DFT results

## amorphous GaZnO_x (Ga/Zn = 2/1), Ga atom (bonded to 4 O; 2.81 Å from the defect) at an O vacancy (charge 0; the missing O was bonded to 3 Ga; nearest metals Ga at 1.4 Å, Ga at 1.5 Å, Ga at 2.8 Å, Ga at 3.4 Å and Ga at 3.6 Å)
r²SCAN results
remark: such values missed their lab check; a learned potential made the glass; includes a lasting rearrangement of the glass
C_Q (e²qQ/h) of ⁷¹Ga: 16.9 MHz
EFG tensor asymmetry: 0.51